DFT results

compound & space group & system & theory & remark & result \\
\hline
InGaAl2Sb4 & P3m1 & (0001) in-plane biaxial strain of -3% & HSE & - & calculated band gap Eg 0.73 eV \\
MgZnO2 & P3m1 & +1% biaxial strain in the (0001) plane & GGA-PBE & - & εs 8.1 \\
MgZnIn4N4F4 & F-43m & - & GGA-PBEsol & doubtful: it includes the strain energy of another functional's geometry & ΔEf -0.84 eV per atom \\
HfTiSi2 & Cmmm & pressurized to 20 GPa & LDA & - & DOS near EF (about ±0.2 eV) 0.437 states/eV per atom \\
1T-TiSSe & P3m1 & - & rev-vdW-DF2 & - & elastic stiffness constant C13 12.54 GPa; elastic stiffness constant C33 44.22 GPa; elastic stiffness constant C44 15.01 GPa \\
ZrSi2O6 & C222 & - & GGA-PBE & - & atomic volume 17.4 Å^3/atom \\
Sn3Zn2S5 & I4/mmm & - & PBE+D3(BJ) & - & ΔEf -0.51 eV per atom \\
W5Ta & Cmmm & - & PET-OMat-S (machine-learned potential) & - & atomic volume 16.5 Å^3/atom \\